Simulation summary

BLYP gives a (001)-oriented Ni3Al4 surface [C2/m] (slab thickness = 13.6 Å) (remark: doubtful: it includes the strain energy of another functional's geometry) a specific surface energy of 1.04 J/m2.